formula, case, functional, remark, result
Cl grain boundary diffusion along the Σ9 (221)[1-10] symmetric tilt boundary in fcc Cu, -, DFT-PBEsol, the same calculation in r2SCAN missed its lab check, "relative energy of substitutional Cl, referenced to the most stable Cl state there 0.00 eV; substitutional chlorine–copper vacancy pair energy relative to the most stable chlorine state there 0.07 eV; energy of the Cl interstitial/interstitialcy relative to the lowest-energy Cl configuration there 0.66 eV"
Si dangling bond back-bonded to three C atoms near the Al2O3/4H-SiC(0001) interface, "0.9 Å into the 4H-SiC from interface 1, the Si face, (0001), of 4H-SiC against Al2O3, total charge -1, reaction: among the atoms of Si-H + H in a bond of the channel, a step that breaks C-H, Si-H, O-Al and Al-O and forms Si-C, Si-H, O-Al, Al-O, Al-H, Al-O, O-Al and Al-H", DFT-HSE06, one path at one site in one model; not checked against measurements, "energy of the initial state relative to the neutral dangling bond alone, H2 in the gas and an electron at the conduction edge of 4H-SiC 1.40 eV; energy of the final state relative to the neutral dangling bond alone, H2 in the gas and an electron at the conduction edge of 4H-SiC -1.05 eV"
amorphous Ga-Zn oxide (Ga:Zn = 1:2), "O atom (neighbours Zn at 1.95 Å (which has 4 O), Zn at 1.98 Å (4 O), Zn at 2.01 Å (4 O), Zn at 2.02 Å (3 O); 3.26 Å from the defect) at an O vacancy (charge 0; the missing O was bonded to 4 Zn; nearest metals Zn at 1.5 Å, Zn at 1.6 Å, Zn at 1.9 Å, Zn at 2.2 Å and Zn at 3.1 Å), 1 eV broadening, energy scale calibrated to ZnO's measured peak", r2SCAN with half a core hole, not checked against measurements; a learned potential made the glass, O K-edge absorption intensity at the top of peak 1 of 2 (as a cross section) 1.14 Mb; σ_abs at O K-edge peak 2 of 2 0.64 Mb
HF2⁻-mediated Ge–Si bond scission in the SiGe model cluster GeH2(SiH3)-SiH3 in water, "1 M etchant, +4 explicit H2O, direct reaction, no adduct formed", PBE0-D3(BJ)/SMD//B3LYP-D4, this method missed its lab check; ωB97M-V's barriers for Ge and SiGe are far above those from measured etch rates, ΔG‡ at 25 °C (maximum rise in G from the reactants or any prior minimum) 157.2 kJ/mol; common logarithm of the transition-state theory (TST) rate per bond per second in 1 molar etchant at 25 °C -14.7
non-crystalline ZrSiO4, "one Ar atom, most stable location in one simulation box, center-to-nearest-atom distance in undisturbed glass: 2.42 Å, shortest contact: Ar···O 2.65 Å", PBE0-D3(BJ) on r2SCAN+rVV10 geometries, not checked against measurements; a learned potential made the glass, "solution energy E_sol (gas-phase reference, negative = bound) 0.47 eV"
a bilayer of WSSe (Se-W-S from the bottom) on WSSe (S-W-Se from the bottom) in AbA AbA stacking, "under a vertical pressure of 4 GPa, sites lettered from the bottom, anions in capitals", r2SCAN+rVV10, not checked against measurements, stacking energy (enthalpy) relative to AbA BcB 180.95 meV per unit cell; interlayer gap Δz between the interfacial atomic planes 3.487 Å
amorphous In-Ga-Zn oxide (In:Ga:Zn = 4:1:1), "O atom (bonded to 4 In and 1 Zn; 3.19 Å from the defect) at an O vacancy holding one H (charge +1; as H on metal; the missing O was bonded to 4 In; nearest metals In at 2.1 Å, In at 2.2 Å, In at 2.3 Å, In at 2.8 Å and In at 3.8 Å)", DFT-r2SCAN, "not checked against measurements; a learned potential made the glass; without the cell's charged background, about 0.2 eV higher per unit of positive charge; with the core hole its sign may differ", initial-state contribution to the O 1s binding energy shift from the average over O atoms in the defect-free film 0.33 eV; change in the atom's initial-state O 1s binding energy on introducing the defect 0.08 eV
B at the Σ11(332)[1-10] STGB in bcc W, "interstitial site, solute coverage 4.25 atoms/nm²", PBEsol + Landauer transport, the same calculation in r2SCAN missed its lab check on pure metals' clean boundaries; the functionals differ widely on the added resistance; may not be converged, change in specific resistance relative to the clean grain boundary 0.11 fΩ m²; resistance–area product (RA) 1.65 fΩ m²; electron reflection coefficient R (mean) 60.3 %; area-normalized Landauer conductance 0.3664 ×10¹⁵ S/m²
monoclinic HfO2, "Y_Hf-F_O pair, charge -1, spin 1/2, on the O site with 3 Hf at a mean 2.08 Å, about C1 symmetry, nucleus: O with 4 Hf at 2.12 to 2.29 Å, 2.12 Å from the atom with the most spin", DFT-HSE06, -, isotropic ¹⁷O HFCC -4.32 MHz; ¹⁷O anisotropic hfi parameter (A∥ − a)/2 -7.16 MHz; nuclear quadrupole coupling constant of ¹⁷O 0.37 MHz; nuclear quadrupole coupling asymmetry η 0.76; site spin magnetisation (Voronoi-cell integration) 0.090 electrons; spin-up minus spin-down p occupation in the atom's PAW sphere 0.022 electrons
β-Si3N4(0001) with surface densities of 6.0 nm⁻² for NH2 and 6.0 nm⁻² for NH, "band of the symmetric Si-N stretch of NH bonded to two Si (mixed with the motion of the slab's own bonds; bend of SiH bonded to two Cl and N; one mode per cell) at the reacting site after the step N-H* + SiHCl3 → N-SiHCl2* + HCl, computational cell 1.5 nm² in area", DFT-PBEsol, "not checked against measurements; the product may have lower forms; less sure, as it couples to atoms that were held", "integrated IR absorption intensity per cell, polarised along the surface normal 2.8 km/mol"
[SiO2(C9H6NO)(OH)]²⁻ anion in water, "tetrahedral, singlet, ligand bound by 1 phenolic O; ligand, in any protonation state: 8-hydroxyquinolinate", B3LYP-D4/C-PCM with 12 explicit outer waters, -, mean bond length from Si to the ligand's phenolic O 1.701 Å; mean Si–oxo bond distance 1.597 Å; mean Si–OH bond distance 1.673 Å; number of solute–outer water hydrogen bonds with the solute as donor 1; number of hydrogen bonds accepted from outer-sphere water molecules 9
bixbyite Sc2O3, Pd_i center, r2SCAN with HSE06 band edges, a lower state may be missing; less sure for a partly filled d or f shell; the host's gap may be too narrow, transition level ε(2+/1+) measured from the VBM 2.29 eV; transition level ε(2+/1+) measured down from the CBM 3.40 eV; transition level ε(1+/0) measured from the VBM 2.89 eV; donor ionization energy (1+/0) 2.80 eV